monoclinic IGZO (InGaZnO4) (P2/m), Mg on the Zn site paired with a Zn-site vacancy, Ga and Zn ordered in rows, charge -2, atom: Ga with 5 O at 1.87 to 2.03 Å, 3.1 Å from the defect
functional: HSE06 ΔSCF on r²SCAN geometries
remark: such values missed their lab check, which had only other elements
Ga 2p XPS chemical shift relative to the defect-free host: -0.97 eV